K3BAs2 (C2/c), S substituting for As, 1 in 8 by PET-OMat-S (machine-learned potential) => substitutional energy -0.9 eV
W2MoVSe8 (Pmm2), Sb substituting for W (site 2 of 2), 1 in 4 by vdW-DF2 => substitutional energy 3.6 eV